O vacancy plus F close to the interface between monoclinic-phase HfO2(001) and amorphous SiO2, distance to interface 1 = 1.5 Å, in m-HfO2 by HISS (remark: one site in one model; a metastable level in HSE06; the same calculation in HSE06 missed its lab check) -> Et − EV (+1/0, m-HfO2) 5.82 eV, Et − EV (0/-1, m-HfO2) 5.46 eV